Crystal  Symmetry  Method  Remark  Highest Γ-point phonon frequency [cm⁻¹]
Ti2WCu  P4/mmm  PET-OMAD-S (machine-learned potential)  without LO-TO splitting  286
Ga8Te3Se5  Cm, no. 8  PET-OMAD-S+D3(BJ) (machine-learned potential)  without LO-TO splitting  298